Calculated properties

HSE06 ΔSCF on r2SCAN geometries run on amorphous InGaZnO4, In atom (with a share of the trapped electrons; neighbours O at 2.15, 2.16, 2.27 and 2.43 Å; nearest metal Zn at 2.94 Å; 1.88 Å from the defect) at an O vacancy (charge 0; the missing O was bonded to 1 In and 2 Zn; nearest metals Zn at 1.9 Å, In at 1.9 Å, Zn at 2.3 Å, Ga at 2.8 Å and Ga at 3.0 Å) (remark: not checked against measurements; a learned potential made the glass) finished: EB(In 3d) − ⟨EB(In 3d, defect-free film)⟩ = -0.61 eV
PW6B95-D3(BJ)//ωB97X-D3(BJ) run on the reactant complex of the gas-phase oxidative addition RhCp(CO) + SiH2Cl2 → RhH(SiHCl2)Cp(CO), singlet (remark: not checked against measurements) finished: H_rel (298 K, separated reactants as zero) = -86.9 kJ/mol
DFT-PBEsol run on SiO2 (space group P3121), alpha-quartz form, loaded perpendicular to (0001), transverse cell dimensions held constant finished: true tensile stress at 30% strain = 44.6 GPa, true tensile stress at 33% strain = 48.6 GPa, true tensile stress at 36% strain = 52.3 GPa, true tensile stress at 39% strain = 55.5 GPa, true tensile stress at 40.4% strain = 56.9 GPa, true tensile stress at 42% strain = 55.4 GPa
DFT-r2SCAN run on WSi2 (space group I4/mmm), point defect H(i) finished: ΔV_rel, 225-site supercell = 3.0 Å³, d_min(defect–Si) = 1.80 Å, Q_Bader(H), defect atom = -0.64 e
r2SCAN + harmonic transition-state theory run on O-vacancy defect near the interface of an amorphous La2O3 film on amorphous SiO2, 1.8 Å into the amorphous La2O3 from interface 1, total charge 0, reaction: the O vacancy + H2 → 2 H on its cations (remark: one path at one site in one model; the products have a lower arrangement; a lower spin state wasn't relaxed; only H's modes are counted, with one too many at the saddle; no tunnelling; not checked against measurements) finished: H/D KIE for the reverse step at 125 °C = 0.3, H/D KIE for the reverse step at 400 °C = 0.5
HSE06 + Boltzmann transport with a constant relaxation time run on AlB2-type HfB2 (space group P6/mmm), r2SCAN structure (remark: the same calculation in r2SCAN missed its lab check on Hall coefficients for a constant mean free path) finished: weak-field ordinary Hall coefficient at 295 K with the magnetic field along the a axis = -18.6 ×10⁻¹⁰ m³/C, low-field ordinary Hall coefficient RH at 295 K for B ∥ c = -10.8 ×10⁻¹⁰ m³/C, direction-averaged ordinary low-field Hall coefficient RH at 295 K (negative for electrons) = -16.0 ×10⁻¹⁰ m³/C
HSE06-D3(BJ)//r2SCAN+rVV10 run on HfO2(001) (monoclinic phase, bare surface), etch step *OH + *OH → *O + H2O(g) (H2O forming from OH and a neighbouring OH; once the site has reacted with 2 HBr), 1.06 nm² slab cell (remark: not checked against measurements; the initial surface may have a lower form; the product is barely a minimum; the surface is metastable, as it has a lower form) finished: reaction energy to the adsorbed products, before desorption = 1.40 eV
r2SCAN+rVV10//rev-vdW-DF2 run on Rh(CH3NC(CH3)NCH2)(CO)2 adsorbed on Rh(111) precovered with 23.5 B per nm², 1.57 nm² cell (remark: the same calculation in rev-vdW-DF2 missed its lab check on clean surfaces; the surface itself rearranges; the layer rearranges into a lower form than its reference; an adsorbed state may be short-lived; the search may have missed a lower arrangement of the layer; the slab's lower magnetic state isn't used) finished: formation energy relative to Rh(s), CH4(g), NH3(g), H2O(g) and H2(g) = 6.78 eV